Calculated properties

Compound  Space group  Theory  Volume per atom [Å3/atom]
tetragonal CuInGeS<sub>4</sub>  I-4  DFT (r2SCAN)  22.3